First-principles data

| Compound | Symmetry | Functional | Magnetic moment per atom [Bohr magnetons per atom] |
|---|---|---|---|
| As1 Be1 Li1 | P4/nmm | r2SCAN+rVV10 | 0.00 |
| Pd2 Re3 | P-3m1 | BEEF-vdW | 0.00 |
| caesium triiodide | R-3m | r2SCAN+rVV10 | 0.00 |
| Ca2 Na2 O10 Ta3 | I4/mmm | DFT (r2SCAN) | 0.00 |